At the r2SCAN+D3(BJ)-ATM level, orthorhombic ordered Cd0.4Zn0.6S0.6Se0.4 (Imm2) shows a lowest Γ-point phonon frequency excluding acoustic modes (imaginary reported as negative) of 41.52 cm^-1, an average high-frequency dielectric constant of 5.886 and a long-wavelength index of refraction (isotropic average) of 2.426.
At the PET-OMat-S (machine-learned potential) level, hexagonal Sc3Si (P63/mmc) shows a lowest Γ-point phonon frequency excluding acoustic modes (imaginary reported as negative) of 101.5 cm^-1.
According to r²SCAN, tetragonal SrCaAl (P4/nmm) (fixed SrCaZn cell) has a lowest Γ-point phonon frequency excluding acoustic modes (imaginary reported as negative) of 77.93 cm^-1.
According to PET-OMAD-S (machine-learned potential), monoclinic ordered V5In0.5Ga0.5 (C2/m) (ε_biax = +2% in the (100) plane, all other strains zero) has a lowest Γ-point phonon frequency excluding acoustic modes (imaginary reported as negative) of 66.74 cm^-1.